Calculated properties

r2SCAN+rVV10 run on Cr3N4Nb4W (P4mm, #99), neutral vacant Cr site (site 3 of 3), 48-atom cell finished: density of states within about 0.4 eV of the Fermi level = 0.372 states/eV per atom